compound, space group, system, observed, theory, remark, CBM depth below vacuum [eV]
(110) orthorhombic HfGeTe4 surface, "Cmc21, No. 36", film 3.8 angstroms in thickness, -, HSE06@PBE, -, 3.53
(001) NaCl-type BaO surface, -, film 8.4 angstroms in thickness, BaO (Fm-3m): electron affinity = 1 eV, DFT-r2SCAN, -, 0.79
In6Te3SeS2, -, isolated sheet, -, r2SCAN+D3(BJ), doubtful, 4.06
(100) t-HfO2 surface, -, film 14.4 angstroms in thickness, HfO2 (phase not stated): electron affinity = 2.7 eV, WC, -, 2.01
(11-20) hexagonal ZnCdPF surface, "P-6m2, No. 187", film 8.1 angstroms in thickness, -, revPBE, -, 3.87
BaFe2P2O8, P-1, "(100) surface, 4.0 Å film", -, DFT-r2SCAN, -, 3.53
(001) tetragonal ZrGeO4 surface, "I41/a, No. 88", film 5.3 angstroms in thickness, -, DFT (LDA), -, 4.18
(001) gamma-AlLiO2 surface, -, film 7.9 angstroms in thickness, -, WC, -, 2.57
InGa2AsSb2, P3m1, "(11-20) surface, 6.6 Å film", -, DFT-PBE, -, 4.43
cubic BAs, F-43m, "(110) surface, 6.8 Å film", -, DFT-PBEsol, -, 4.90
(110) zinc-blende CdO surface, -, film 7.3 angstroms in thickness, -, DFT-PBEsol, -, 5.11
(11-20) 2H-SiC surface, -, "d_slab = 9.2 Å, hydrogen termination", -, PBE+D3(BJ), -, 2.18